Pt3CoSi4 [P21/m]; TPSS; volume 14.1 Å³ per atom
NdAlGe [#109]; DFT (LDA); volume 21.1 Å³ per atom